Calculated properties

Crystal & System & Method & Remark & Result \\
\hline
a-GaZnO (Ga:Zn = 2:1) & O atom (neighbours Ga at 1.83 Å (which has 3 O), Ga at 1.98 Å (5 O), Ga at 2.07 Å (5 O); 2.87 Å from the defect) at an O vacancy (charge 0; the missing O was bonded to 2 Ga and 1 Zn; nearest metals Ga at 1.5 Å, Ga at 1.6 Å, Zn at 1.6 Å, Zn at 3.7 Å and Ga at 3.8 Å), 1 eV broadening, energies calibrated against the measured ZnO peak & r²SCAN with a full core hole & such values missed their lab check; a learned potential made the glass & O K-edge absorption onset at a cross section of 0.25 Mb 531.68 eV; centre of gravity of the oxygen K-edge X-ray absorption spectrum over 528–548 eV 538.97 eV; E$_{peak}$ (O K-edge XAS, peak 1 of 2) 534.3 eV; position of the 2nd of 2 oxygen K-edge absorption peaks 539.4 eV \\
a-GaZnO (Ga:Zn = 5:1) & hydroxyl's O at interstitial H (charge +1) & r²SCAN with a full core hole & such values missed their lab check; a learned potential made the glass; some sites include a lasting rearrangement of the glass & average O K-edge NEXAFS onset energy (4 sites each bonded to 1 Ga and 1 Zn, 0.25 Mb cross-section criterion, 1 eV broadening, aligned using the experimental ZnO peak) 533.75 eV; O K-edge XAS centroid (528–548 eV, 1 eV broadening, calibrated to the measured ZnO peak, averaged over 33 sites) 539.70 eV; centroid energy E$_c$ of the O K-edge X-ray absorption spectrum (integration window 528–548 eV, 1 eV broadening, measured ZnO peak as energy calibrant, smallest value for 33 sites) 539.12 eV; O K-edge XANES centroid energy (max. of 33 sites, range 528–548 eV, broadening 1 eV, calibrated to the expt. ZnO peak) 540.13 eV; 1σ spread of the O K-edge absorption centroid over 33 sites 0.28 eV; normalized first moment of the O K-edge absorption spectrum over 528–548 eV (1 eV broadening, calibrated to the measured ZnO peak, 24-site average for O bound to 2 Ga) 539.77 eV \\
a-GaZnO (Ga:Zn = 1:5) & O atom (of those within 4 Å) whose 1s level changes most at an O vacancy (charge +2) & LAK with a full core hole on r²SCAN geometries & such values missed their lab check; a learned potential made the glass; some sites include a lasting rearrangement of the glass & ⟨E$_{onset}$⟩ of the O K edge (mean of 29 sites, σ$_{abs}$ = 0.25 Mb, broadening 1 eV, aligned to exp. ZnO peak) 531.73 eV; O K-edge XANES onset energy (minimum across 29 sites, 0.25 Mb cross-section criterion, 1 eV broadening, energy scale aligned with the measured ZnO peak) 530.74 eV; highest O K-edge XAS onset energy among 29 sites (at a cross section of 0.25 Mb, broadened by 1 eV, aligned to the experimental ZnO peak) 532.49 eV; O K-edge NEXAFS onset scatter (1σ, N = 29 sites) 0.45 eV; average O K-edge NEXAFS onset energy (5 sites each bonded to 1 Ga and 2 Zn, 0.25 Mb cross-section criterion, 1 eV broadening, aligned using the experimental ZnO peak) 531.48 eV; average O K-edge NEXAFS onset energy (12 sites each bonded to 1 Ga and 3 Zn, 0.25 Mb cross-section criterion, 1 eV broadening, aligned using the experimental ZnO peak) 531.92 eV \\
a-InGaO (In:Ga = 1:2) & O atom (neighbours Ga at 1.86 Å (which has 5 O), In at 2.09 Å (5 O), In at 2.10 Å (5 O)), undefected host, quenched structure no. 3, broadening width 1 eV, energies corrected to reproduce the experimental peak in ZnO & LAK with a full core hole on r²SCAN geometries & such values missed their lab check; a learned potential made the glass & O K-edge absorption onset at a cross section of 0.25 Mb 531.74 eV; centre of gravity of the oxygen K-edge X-ray absorption spectrum over 528–548 eV 538.64 eV; E$_{peak}$ (O K-edge XAS, peak 1 of 5) 533.2 eV; position of the 2nd of 5 oxygen K-edge absorption peaks 535.2 eV; O K-edge absorption peak energy (3rd of 5 peaks) 538.1 eV; position of the 4th of 5 absorption peaks at the O K edge 543.4 eV \\
amorphous phase of In-Ga-Zn-O with 4:1:1 cation stoichiometry & O atom (neighbours In at 2.07 Å (which has 6 O), In at 2.16 Å (6 O), In at 2.23 Å (6 O), In at 2.41 Å (6 O)), undefected host, quenched structure no. 7, broadening width 1 eV, energies corrected to reproduce the experimental peak in ZnO & r²SCAN with a full core hole & such values missed their lab check; a learned potential made the glass & O K-edge absorption onset at a cross section of 0.25 Mb 531.39 eV; centre of gravity of the oxygen K-edge X-ray absorption spectrum over 528–548 eV 538.34 eV; E$_{peak}$ (O K-edge XAS, peak 1 of 4) 533.0 eV; position of the 2nd of 4 oxygen K-edge absorption peaks 535.3 eV; O K-edge absorption peak energy (3rd of 4 peaks) 537.8 eV; position of the 4th of 4 absorption peaks at the O K edge 539.5 eV \\
a-InGaO (In:Ga = 2:1) & O atom (neighbours Ga at 1.90 Å (which has 5 O), Ga at 1.91 Å (4 O), In at 2.25 Å (6 O), In at 2.43 Å (6 O); 3.97 Å from the defect) at an O vacancy (charge +2; the missing O was bonded to 1 In and 2 Ga; nearest metals Ga at 2.1 Å, In at 2.4 Å, Ga at 2.6 Å, In at 3.3 Å and In at 3.3 Å), 1 eV broadening, energies calibrated against the measured ZnO peak & r²SCAN with a full core hole & such values missed their lab check; a learned potential made the glass & O K-edge absorption onset at a cross section of 0.25 Mb 532.25 eV; centre of gravity of the oxygen K-edge X-ray absorption spectrum over 528–548 eV 538.75 eV; E$_{peak}$ (O K-edge XAS, peak 1 of 3) 533.8 eV; position of the 2nd of 3 oxygen K-edge absorption peaks 537.7 eV; O K-edge absorption peak energy (3rd of 3 peaks) 544.4 eV \\
amorphous phase of In-Ga-Zn-O with 3:2:1 cation stoichiometry & O atom (neighbours In at 2.03 Å (which has 5 O), In at 2.07 Å (6 O), In at 2.09 Å (5 O)), undefected host, quenched structure no. 1, broadening width 1 eV, energies corrected to reproduce the experimental peak in ZnO & LAK with a full core hole on r²SCAN geometries & such values missed their lab check; a learned potential made the glass & O K-edge absorption onset at a cross section of 0.25 Mb 530.76 eV; centre of gravity of the oxygen K-edge X-ray absorption spectrum over 528–548 eV 538.54 eV; E$_{peak}$ (O K-edge XAS, peak 1 of 4) 532.5 eV; position of the 2nd of 4 oxygen K-edge absorption peaks 535.5 eV; O K-edge absorption peak energy (3rd of 4 peaks) 538.0 eV; position of the 4th of 4 absorption peaks at the O K edge 541.0 eV \\
a-InGaZnO$_4$ (cooling rate 3 K/ps) & O atom (neighbours Ga at 1.95 Å (which has 4 O), In at 2.16 Å (5 O), In at 2.25 Å (5 O), In at 2.34 Å (6 O)), undefected host, quenched structure no. 7, broadening width 1 eV, energies corrected to reproduce the experimental peak in ZnO & r²SCAN with a full core hole & such values missed their lab check; a learned potential made the glass & O K-edge absorption onset at a cross section of 0.25 Mb 532.25 eV; centre of gravity of the oxygen K-edge X-ray absorption spectrum over 528–548 eV 537.99 eV; E$_{peak}$ (O K-edge XAS, peak 1 of 2) 533.7 eV; position of the 2nd of 2 oxygen K-edge absorption peaks 539.3 eV \\
a-InZnO (In:Zn = 5:1) & O atom (neighbours In at 2.08 Å (which has 6 O), In at 2.22 Å (6 O), Zn at 2.25 Å (5 O), In at 2.27 Å (6 O)), undefected host, quenched structure no. 2, broadening width 1 eV, energies corrected to reproduce the experimental peak in ZnO & r²SCAN with a full core hole & such values missed their lab check; a learned potential made the glass & O K-edge absorption onset at a cross section of 0.25 Mb 531.08 eV; centre of gravity of the oxygen K-edge X-ray absorption spectrum over 528–548 eV 538.30 eV; E$_{peak}$ (O K-edge XAS, peak 1 of 5) 532.9 eV; position of the 2nd of 5 oxygen K-edge absorption peaks 535.7 eV; O K-edge absorption peak energy (3rd of 5 peaks) 537.9 eV; position of the 4th of 5 absorption peaks at the O K edge 540.5 eV \\
amorphous phase of In-Ga-Zn-O with 1:4:1 cation stoichiometry & O atom (neighbours Ga at 1.89 Å (which has 4 O), Ga at 1.93 Å (4 O), Ga at 1.93 Å (4 O)), undefected host, quenched structure no. 1, broadening width 1 eV, energies corrected to reproduce the experimental peak in ZnO & LAK with a full core hole on r²SCAN geometries & such values missed their lab check; a learned potential made the glass & O K-edge absorption onset at a cross section of 0.25 Mb 532.96 eV; centre of gravity of the oxygen K-edge X-ray absorption spectrum over 528–548 eV 538.26 eV; energy position E$_{max}$ of the only O K-edge XAS maximum 534.9 eV \\
amorphous In-Ga-Zn oxide (In:Ga:Zn = 5:1:3) & O atom (neighbours In at 2.10 Å (which has 5 O), In at 2.13 Å (6 O), In at 2.17 Å (6 O), In at 2.55 Å (6 O)), defect-free, quenched sample 5, 1 eV broadening, energy scale calibrated to ZnO's measured peak & LAK with a full core hole on r²SCAN geometries & such values missed their lab check; a learned potential made the glass & O K-edge absorption onset at a cross section of 0.25 Mb 531.16 eV; centre of gravity of the oxygen K-edge X-ray absorption spectrum over 528–548 eV 538.17 eV; E$_{peak}$ (O K-edge XAS, peak 1 of 2) 533.1 eV; position of the 2nd of 2 oxygen K-edge absorption peaks 539.0 eV \\
a-InZnO (In:Zn = 2:1) & O atom (neighbours In at 2.07 Å (which has 4 O), In at 2.15 Å (6 O), In at 2.24 Å (6 O), In at 2.30 Å (6 O)), undefected host, quenched structure no. 3, broadening width 1 eV, energies corrected to reproduce the experimental peak in ZnO & LAK with a full core hole on r²SCAN geometries & such values missed their lab check; a learned potential made the glass & O K-edge absorption onset at a cross section of 0.25 Mb 531.34 eV; centre of gravity of the oxygen K-edge X-ray absorption spectrum over 528–548 eV 538.29 eV; E$_{peak}$ (O K-edge XAS, peak 1 of 3) 534.0 eV; position of the 2nd of 3 oxygen K-edge absorption peaks 538.8 eV; O K-edge absorption peak energy (3rd of 3 peaks) 540.9 eV \\
amorphous phase of In-Ga-Zn-O with 3:1:1 cation stoichiometry & O atom (neighbours In at 2.09 Å (which has 6 O), In at 2.10 Å (5 O), In at 2.29 Å (6 O), In at 2.29 Å (5 O)), undefected host, quenched structure no. 8, broadening width 1 eV, energies corrected to reproduce the experimental peak in ZnO & r²SCAN with half a core hole & such values missed their lab check; a learned potential made the glass & O K-edge absorption onset at a cross section of 0.25 Mb 531.34 eV; centre of gravity of the oxygen K-edge X-ray absorption spectrum over 528–548 eV 538.36 eV; E$_{peak}$ (O K-edge XAS, peak 1 of 3) 533.4 eV; position of the 2nd of 3 oxygen K-edge absorption peaks 536.0 eV; O K-edge absorption peak energy (3rd of 3 peaks) 538.7 eV \\
amorphous In-Ga-Zn oxide (In:Ga:Zn = 1:3:6) & O atom (of a hydroxyl; neighbours Ga at 1.89 Å (which has 4 O), Zn at 2.10 Å (5 O), Zn at 2.21 Å (4 O); H at 0.977 Å; 0.98 Å from the defect) at interstitial H (charge +1; as a hydroxyl; nearest metals Zn at 2.3 Å, Ga at 2.5 Å, Ga at 2.6 Å, Zn at 2.7 Å and Ga at 3.1 Å), 1 eV broadening, energy scale calibrated to ZnO's measured peak & LAK with a full core hole on r²SCAN geometries & such values missed their lab check; a learned potential made the glass & O K-edge absorption onset at a cross section of 0.25 Mb 534.23 eV; centre of gravity of the oxygen K-edge X-ray absorption spectrum over 528–548 eV 539.44 eV; energy position E$_{max}$ of the only O K-edge XAS maximum 537.2 eV \\
amorphous Ga-Zn oxide (Ga:Zn = 1:2) & O atom (neighbours Zn at 1.89 Å (which has 2 O), Zn at 1.92 Å (4 O), Zn at 1.95 Å (4 O); 2.8 Å from the defect) at an O vacancy (charge 0; the missing O was bonded to 4 Zn; nearest metals Zn at 1.4 Å, Zn at 1.4 Å, Zn at 1.7 Å, Zn at 3.1 Å and Zn at 3.4 Å), 1 eV broadening, energy scale calibrated to ZnO's measured peak & r²SCAN with a full core hole & such values missed their lab check; a learned potential made the glass & O K-edge absorption onset at a cross section of 0.25 Mb 531.29 eV; centre of gravity of the oxygen K-edge X-ray absorption spectrum over 528–548 eV 538.50 eV; E$_{peak}$ (O K-edge XAS, peak 1 of 3) 533.8 eV; position of the 2nd of 3 oxygen K-edge absorption peaks 536.2 eV; O K-edge absorption peak energy (3rd of 3 peaks) 540.2 eV \\
a-InZnO (In:Zn = 1:3) & O atom (neighbours Zn at 1.87 Å (which has 4 O), Zn at 1.88 Å (4 O), Zn at 1.93 Å (4 O); 2.94 Å from the defect) at an O vacancy (charge 0; the missing O was bonded to 2 In and 1 Zn; nearest metals In at 2.0 Å, In at 2.1 Å, Zn at 2.6 Å, Zn at 2.8 Å and Zn at 3.4 Å), 1 eV broadening, energies calibrated against the measured ZnO peak & r²SCAN with a full core hole & such values missed their lab check; a learned potential made the glass; it may ionize in a larger cell & O K-edge absorption onset at a cross section of 0.25 Mb 531.52 eV; centre of gravity of the oxygen K-edge X-ray absorption spectrum over 528–548 eV 539.03 eV; E$_{peak}$ (O K-edge XAS, peak 1 of 3) 534.1 eV; position of the 2nd of 3 oxygen K-edge absorption peaks 542.3 eV; O K-edge absorption peak energy (3rd of 3 peaks) 546.7 eV \\
amorphous phase of In-Ga-Zn-O with 2:1:1 cation stoichiometry & O atom (neighbours In at 2.10 Å (which has 6 O), In at 2.15 Å (5 O), In at 2.19 Å (4 O), In at 2.25 Å (5 O)), undefected host, quenched structure no. 7, broadening width 1 eV, energies corrected to reproduce the experimental peak in ZnO & r²SCAN with half a core hole & such values missed their lab check; a learned potential made the glass & O K-edge absorption onset at a cross section of 0.25 Mb 531.48 eV; centre of gravity of the oxygen K-edge X-ray absorption spectrum over 528–548 eV 538.60 eV; E$_{peak}$ (O K-edge XAS, peak 1 of 3) 533.3 eV; position of the 2nd of 3 oxygen K-edge absorption peaks 537.5 eV; O K-edge absorption peak energy (3rd of 3 peaks) 545.0 eV \\